* amorphous Si3N4, one N2 molecule, at one cell's lowest site, centred 2.61 Å from the nearest atom of the undisturbed glass, closest contact N to Si 2.21 Å, at rest: r2SCAN+rVV10 (remark: a learned potential made the glass; for the intact gas, which may also react with the glass) highest harmonic frequency from the guest-only partial Hessian 2400 cm⁻¹, 2nd largest harmonic wavenumber of the guest species with the host immobilized 340 cm⁻¹, 3rd highest harmonic frequency of the guest (host atoms fixed) 320 cm⁻¹, ω_harm of the guest (4th highest mode, fixed host) 270 cm⁻¹, ω_harm of the guest (5th highest mode, fixed host) 230 cm⁻¹, ω_harm of the guest (6th highest mode, fixed host) 160 cm⁻¹